First-principles data

Crystal; Space group; Functional; Remark; Alloy formation enthalpy from the Pmm2 parent compounds CsRbNa₄As₂ and CsRbNa₄P₂ [meV atom⁻¹]
Cs₂Rb₂Na₈As₃P; Fmm2; WC; doubtful: it includes the strain energy of another functional's geometry; 0.224